DFT results

Al5Sc3 [#65] was studied in HSE06, where its mean atomic volume equals 18.5 Å³ per atom. Within r2SCAN+D3(BJ)-ATM, Cs2KHS2O8 [#12] (with the lattice vectors of Cs2KHSe2O8) (remark: doubtful) is found to have a direction-averaged hole mass m_h (harmonic mean) of 7.345 m_e. Within SevenNet-l3i5 (machine-learned potential), VAu7 [I4/mmm] is found to have a B_0 of 135 GPa. Within vdW-DF2, a sheet of ScGeBiTe4 (+3% biaxial strain in its plane) (remark: doubtful) is found to have an ionization potential of 6.20 eV. Within rVV10, C18H10S4 [#2] (remark: doubtful: the cell isn't fully relaxed) is found to have a lowest zone-centre optic mode frequency (negative when imaginary) of 39.87 cm⁻¹. BiSH [#156] was studied in BLYP+D3, where its mean atomic volume equals 21.3 Å³ per atom. NbW2S3Te2Se [Cm] was studied in HSE06+D3(BJ), where its DOS within ~0.2 eV of E_F equals 0.255 states/eV per atom. Within r²SCAN, CrRh [#51] (under +1.8% shear between [010] and [001]) is found to have a DOS within ~0.2 eV of E_F of 1.018 states/eV per atom, a Fermi velocity averaged over the Fermi surface of 3.525 10⁵ m/s, a strain-induced change in total energy of 1.390 meV atom⁻¹ and a shearing stress (τ) of 1.971 GPa. Ta2GeSeTe [#156] was studied in vdW-DF-cx, where its DOS within ~0.2 eV of E_F equals 0.325 states/eV per atom. Within PBEsol, RbIn2TiCl6 [#146] is found to have a DOS within ~0.2 eV of E_F of 0.667 states/eV per atom, a spin polarisation in the vicinity of the Fermi level of 100 % and a maximum atom-resolved spin moment of 0.872 μ_B. Within HSE06, K2LiCrH6 [#164] is found to have a net spin moment of 0.30 μ_B/atom. Within SevenNet-0 (machine-learned potential), PtRuGeSi [#6] (remark: doubtful: it relaxed to a cell whose proportions differ from the given one's by over 8%) is found to have a B_0 of 121 GPa.